Simulation summary

At the DFT-r2SCAN level, Hf2Nb2B3 (No. 12) (ε_biax = +2% in the (001) plane, all other strains zero) (remark: doubtful) shows an E_strain of 13.70 meV atom⁻¹.
According to rev-vdW-DF2, POCl3 (No. 31) has an average electron effective mass of 1.21 m₀.
According to SevenNet-0 (machine-learned potential), Mg2ZrVN4 (No. 10) has a polycrystalline shear modulus in the Voigt-Reuss-Hill approximation of 78.21 GPa, an aggregate Young's modulus Y (VRH) of 208.1 GPa, a Voigt-Reuss-Hill Poisson ratio ν_VRH of 0.330, a longitudinal sound speed in the polycrystalline material of 8.026 km/s, a S-wave velocity of the polycrystalline material of 4.039 km/s and a Debye temperature (elastic) of 612.2 K.
According to DFT-r2SCAN, CsBiSSe (No. 160) ((0001)-plane biaxial strain: +1.6%) has a mean atomic volume of 33.1 Å³/atom.